First-principles data

r2SCAN gives a three-N-backbonded Si dangling bond plus SH near the interface between Si₃N₄ and the polar faces of GaN (5.1 Å into amorphous Si₃N₄ from interface 2 (N face, (000-1), of GaN)) (remark: one site in one model; this method missed its lab check) a sulfur-hydrogen bond length, charge state 0 of 1.349 angstrom, a harmonic S-H stretching-mode wavenumber (q = 0) of 2533 cm^-1, a S-H stretching-mode wavenumber including anharmonicity, charge state 0 of 2384 cm^-1, a harmonic S–D stretching frequency, charge state 0 of 1819 cm^-1 and a S-D stretch frequency including anharmonicity, defect charge 0 of 1742 cm^-1.